Simulation summary

LDA gives As2 In5 Sb3 (100) in C2/m (11.9 Å film) a calculated band gap of 0.00 eV. Experimentally, bulk InAs0.4Sb0.6 (alloy, F-43m) has an optical gap of 0.1 eV (298 K, approximate composition of gap minimum; may be raised by Moss-Burstein shift, optical absorption).
r2SCAN gives a (100) film of HfMn2P2 (about 8 Å thick (on the ordered crystal's own axes), with Re for the outermost Mn) a density of states within about 0.2 eV of the Fermi level of 0.658 states/eV per atom.
r2SCAN+rVV10 gives the Co_Ni defect (site 1 of 2) in intermetallic FePdNi6 in P-6m2 (1 in 18) (remark: doubtful: it includes the strain energy of another functional's geometry) a substitution energy of -0.09 eV.
PBEsol gives Ni substituting for Cu in Cu3Ge in P63/mmc (1 in 18) a density of states within about 0.4 eV of the Fermi level of 0.316 states/eV per atom.
PBEsol predicts that the Cd_Cu defect (site 1 of 2) in Al2 Cu2 Ir1 Ni1 Ti2 in P-4m2 (1 in 8) has a density of states within about 0.4 eV of the Fermi level of 0.550 states/eV per atom.
LDA predicts that Fe substituting for Ir (next to 6 Sn and 3 U) in UIrSn in P-62m (16.7% Fe) has a density of states within about 0.4 eV of the Fermi level of 2.024 states/eV per atom, a spin polarisation near the Fermi level of 67.68 %, a net spin moment of the cell of 11.28 μB and a largest spin moment on one atom of 1.826 μB.
r2SCAN predicts that the Ru_Fe defect (site 1 of 2) in intermetallic Fe2Co3 in P-6m2 (6.25% Ru) has a density of states within about 0.4 eV of the Fermi level of 0.988 states/eV per atom, a spin polarisation near the Fermi level of -63.22 %, a net spin moment of the cell of 80.36 μB and a largest spin moment on one atom of 2.694 μB.
PBEsol+SOC predicts that Cl1 Pr1 Te1 in P4/nmm has a largest spin moment on one atom of 1.932 μB and a largest orbital moment on one atom, in size of 1.775 μB.
TASK gives the Bi_Se defect (site 4 of 4) in Cd2 Mg1 S1 Se2 in Cm (1 in 12) a net spin moment of the cell of 0.988 μB and a largest spin moment on one atom of 0.341 μB.
WC gives the (11-20) surface of strontium lanthanum zinc silicide (SrLaZn2Si2) in P-3m1 (4.2 Å film) a surface energy of 1.34 J/m².
r2SCAN+rVV10 gives intermetallic Ag6Cu (11-20) in R-3 (7.5 Å film) a surface energy of 1.40 J/m².
r2SCAN+SOC gives the I_Se defect (site 1 of 4) in 4H(a)-tantalum(IV) selenide (1 in 24) a density of states within about 0.4 eV of the Fermi level of 0.589 states/eV per atom.
r2SCAN gives iridium zinc boride (Ir2Zn2B) in P4/mbm a lattice constant a of 5.677 Å, a lattice constant c of 4.131 Å, a density of 13.12 g/cm³, a mean distance to the nearest neighbour of 2.267 Å and a shortest distance between two atoms of 2.122 Å.
r2SCAN+SOC predicts that the Au_Si defect in pyrite-type SiN2 (1 in 8) has a calculated widest gap near the Fermi level of 2.423 eV and a calculated gap between filled and empty levels of 0.000 eV.
r2SCAN+rVV10 gives the (10-10) surface of rubidium lithium chromium iodide (Rb2LiCrI6) in P-3m1 (13.6 Å film) (remark: doubtful: it includes the strain energy of another functional's geometry) a surface energy of 0.14 J/m².
MACE-MPA-0 (machine-learned potential) predicts that the neutral Ga_Rh defect (4-fold site) in yttrium rhodium gallium germanide (Y2Rh3GaGe4) in P-4m2 (30-atom cell, from the pure elements) has a defect formation energy of 0.91 eV.